Simulation summary

Experiment gives WN (phase not stated) a work function of 5 eV (capacitor top electrode material). Within DFT (PBE), delta-tungsten mononitride(11-20) surface (P-6m2) (film 5.7 angstroms in thickness) is found to have a vacuum work function of 4.43 eV.
Within DFT (PBE), the (001) surface of MnTe2 (Pa-3) (10.1 Å film) is found to have a vacuum work function of 4.65 eV.
Within DFT (LDA), Si5C2Ge3(100) surface (I-4m2) (film 5.4 angstroms in thickness) is found to have a vacuum work function of 5.19 eV.
Within DFT (PBE), the (001) face of TaW2 intermetallic (Fmmm) (film 13.5 angstroms in thickness) is found to have a vacuum work function of 4.44 eV.
Within DFT (PBE), iron sulfarsenide(100) surface (P2_1/c) (film 5.2 angstroms in thickness) (remark: doubtful) is found to have a vacuum work function of 4.68 eV.
B32 lithium aluminide(110) surface (film 9.0 angstroms in thickness) was studied in r2SCAN+D3(BJ), where its vacuum work function equals 4.14 eV.
Within DFT (PBE), a film, in (110) orientation, of RuNiAl2 intermetallic (around 10 angstroms thick, outermost aluminum swapped out for copper) is found to have a vacuum work function of 4.90 eV.
Within DFT (PBEsol), the (100) surface of Ti3CN2 (C2/m) (13.5 Å film) is found to have a vacuum work function of 3.67 eV.
A two-dimensional crystal of yttrium gallium selenide (YGaSe3) (P3m1) (2 ML) was studied in PBE+D3(BJ) (remark: doubtful), where its vacuum work function equals 6.52 eV.
Measurements on TiN (Fm-3m) find a work function of 4.7 eV. Within DFT (LDA), delta-titanium mononitride(110) surface (film 4.5 angstroms in thickness) is found to have a vacuum work function of 3.53 eV.
The (001) face of sodium iridium oxide (Na4IrO4) (I4/m) (film 9.4 angstroms in thickness) was studied in PW91, where its vacuum work function equals 3.26 eV.
The (101) face of lanthanum cobalt germanide (LaCo2Ge2) (I4/mmm) (film 3.8 angstroms in thickness) was studied in DFT (PBE), where its vacuum work function equals 4.21 eV.